DFT results

We ran DD-PBE0 on HSE06 geometries on Sb_Sn–Zn_Sn in tetragonal rutile SnO2 (charge +1, spin 1, about C1 symmetry, nucleus: Sb with 6 O at 1.94 to 2.03 Å, part of the defect, 4.97 Å from the atom with the most spin) (remark: the isotropic part lacks core polarization) and found that its isotropic HFCC a_iso of antimony-121 is -3.19 MHz and its axial component (A∥ − A_iso)/2 of the antimony-121 hyperfine tensor is 0.19 MHz.